Simulation summary

Formula	Space group	System	Functional	Largest lasting moment of a d shell in the paramagnet [μB]	Largest instantaneous moment of a d shell [μB]	Mass enhancement of the quasiparticles
HfCoSi	Pnma	+3.6% shear strain between [001] and [100]	PBEsol+DMFT	0.167	1.404	1.208